TiZrBa₂O₆ (P4/mmm, tetragonal), P4mm before relaxation; DFT-r2SCAN (remark: doubtful: it includes the strain energy of another functional's geometry); total-energy difference E − E_P4/mmm 0.05 meV per atom
TiSnBa₂O₆ (P4/mmm, tetragonal), Pmm2 starting configuration; rigid-ion Morse (force field); total-energy difference E − E_P4/mmm 0.00 meV per atom
Sr2ZrTiO6 (P4mm); MACE-MPA-0+D3(BJ) (machine-learned potential); total-energy difference E − E_P4/mmm -4.39 meV per atom
sodium bismuth titanate (P4mm, tetragonal); MACE-MPA-0 (machine-learned potential) (remark: doubtful: it relaxed to a cell whose proportions differ from the given one's by over 8%); total-energy difference E − E_P4/mmm -57.73 meV per atom
ordered Mg₀.₅Zn₀.₅O (R3̄m, rhombohedral); MACE-MPA-0 (machine-learned potential); total-energy difference E − E_P4/mmm 8.24 meV per atom
CuLiH₂ (R3̄m, rhombohedral), C2/m before relaxation; DFT-PBE; total-energy difference E − E_P4/mmm -14.77 meV per atom
bismuth antimonide (R3m, rhombohedral); PBEsol+D3(BJ) (remark: doubtful: it includes the strain energy of another functional's geometry); total-energy difference E − E_P4/mmm -15.74 meV per atom
HfTiO4 (P21/c); r2SCAN+D3(BJ)-ATM; total-energy difference E − E_P4/mmm -163.3 meV per atom